Calculated properties

crystal  space group  system  theory  volume [Å³/atom]
tetragonal intermetallic Fe5CoPd2Ni2  P4/mmm  under biaxial strain of -2% in the (001) plane  PBEsol  11.6